r²SCAN+D3(BJ) run on Nb3TeS5 (P31m) finished: formation energy = -1.1 eV/atom
PET-OMAD-S (machine-learned potential) run on AlPdCl₆ (P1̄, #2) finished: formation energy = -0.9 eV/atom
r²SCAN+rVV10 run on Sn₂ZrPbO₇ (P2₁/m, #11) (remark: doubtful: it includes the strain energy of another functional's geometry) finished: formation energy = -2.3 eV/atom
DFT (r2SCAN) run on Sc2SnTeSe4 (P1) finished: formation energy = -1.1 eV/atom